| compound | symmetry | method | remark | energy of mixing from LuOBiS2 and LaOBiS2 in the P4/nmm structure [meV/atom] |
|---|---|---|---|---|
| LaLuO2Bi2S4 | Imma | MN15 | doubtful: it includes the strain energy of another functional's geometry | 3.762 |